Simulation summary

1. GaAlSb2 [I-42d, tetragonal]: DFT-HSE06 theoretical widest DOS gap near the Fermi level EF 1.452 eV, theoretical energy of the lowest unoccupied state relative to the highest occupied state 1.452 eV
2. Mo3S3SeTe2 [Cm, monoclinic], neutral Te on the S site (site 2 of 2), 36-atom cell: DD-RSH-CAM+SOC theoretical widest DOS gap near the Fermi level EF 1.115 eV, theoretical energy of the lowest unoccupied state relative to the highest occupied state 1.115 eV
3. Fr2NaFeCl6 [Fm-3m, cubic], neutral O interstitial, 30-atom cell: DFT-HSE06 theoretical widest DOS gap near the Fermi level EF 2.877 eV, theoretical energy of the lowest unoccupied state relative to the highest occupied state 2.877 eV, M_tot per cell 17 μB, largest local spin magnetic moment μ_spin 4.199 μB
4. RbTlS5 [Cm, monoclinic], Te on the S site (site 3 of 3), 1 in 20: DFT-HSE06 theoretical widest DOS gap near the Fermi level EF 2.345 eV, theoretical energy of the lowest unoccupied state relative to the highest occupied state 2.345 eV
5. NbSeO5 [P1, triclinic], Ta on the Nb site (6-fold site), 1 in 4: r2SCANh theoretical widest DOS gap near the Fermi level EF 4.155 eV, theoretical energy of the lowest unoccupied state relative to the highest occupied state 4.155 eV
6. SrNiH6 [R-3m], neutral H vacancy, 32-atom cell: DFT-PBEsol (remark: doubtful) theoretical widest DOS gap near the Fermi level EF 0.445 eV
7. InGa3TeSe3 [P1, triclinic], As on the Se site (site 6 of 6), 1 in 12: HSE06+D3(BJ) theoretical widest DOS gap near the Fermi level EF 0.379 eV, theoretical energy of the lowest unoccupied state relative to the highest occupied state 0.000 eV
8. Cs2GeBr6 [Fm-3m, cubic], neutral Ge-site vacancy, 36-atom cell: PBEsol+D3(BJ) (remark: doubtful) theoretical widest DOS gap near the Fermi level EF 0.261 eV
9. In2TeSe [Cm, monoclinic], I on the Se site, 1 in 9: HSE06+D3(BJ) theoretical widest DOS gap near the Fermi level EF 0.977 eV, theoretical energy of the lowest unoccupied state relative to the highest occupied state 0.000 eV
10. Cs3Na3As2 [R-3m], Sb substituting for As, 1 in 8: DFT-r2SCAN theoretical widest DOS gap near the Fermi level EF 0.619 eV, theoretical energy of the lowest unoccupied state relative to the highest occupied state 0.619 eV
11. Sc2In3AlN6 [P2/m, monoclinic]: DFT-HSE06 theoretical widest DOS gap near the Fermi level EF 2.055 eV, theoretical energy of the lowest unoccupied state relative to the highest occupied state 2.055 eV
12. Cd7S2Te5 [R3m]: mBEEF theoretical widest DOS gap near the Fermi level EF 0.688 eV, theoretical energy of the lowest unoccupied state relative to the highest occupied state 0.688 eV
13. TaNbO5 [P21/m, monoclinic], N on the O site (next to 3 Nb), 5% N: DFT-HSE06 theoretical widest DOS gap near the Fermi level EF 1.759 eV, theoretical energy of the lowest unoccupied state relative to the highest occupied state 1.759 eV, M_tot per cell 1 μB, largest local spin magnetic moment μ_spin 0.570 μB
14. silicon dioxide [C2, monoclinic], C on the Si site (site 1 of 4), 25% C: DD-PBE0 theoretical widest DOS gap near the Fermi level EF 11.41 eV, theoretical energy of the lowest unoccupied state relative to the highest occupied state 11.41 eV [experiment: undoped SiO2 (phase not stated): band gap 9.0 eV (indirect)]
15. HfSnSe4 [P-3m1, trigonal]: HSEsol theoretical widest DOS gap near the Fermi level EF 1.057 eV, theoretical energy of the lowest unoccupied state relative to the highest occupied state 1.057 eV
16. Nb2Co2GaBi [I-42d, tetragonal]: HISS theoretical widest DOS gap near the Fermi level EF 1.400 eV, theoretical energy of the lowest unoccupied state relative to the highest occupied state 1.400 eV